Computed values

Q: What does r²SCAN give for Y2Ni intermetallic (space group Pnma, no. 62)?
A: The average atomic basin volume of yttrium from Bader analysis is 19.1 Å3 and the average atomic basin volume of nickel from Bader analysis is 32.7 Å3.